{"compound": "La₃CmO₄Cl₄", "space_group": "Pmm2", "method": "r2SCAN", "number of electrons in occupied 5f states per curium atom": 7.1, "mean energy of filled Cm 5f states referenced to the top of the valence band [eV]": -0.70, "n(O 2p) per atom summed over filled states": 4.7, "VBM-referenced center of mass of the occupied O 2p partial DOS [eV]": -1.64, "n(Cl 3p) per atom summed over filled states": 5.4, "VBM-referenced center of mass of the occupied Cl 3p partial DOS [eV]": -2.31}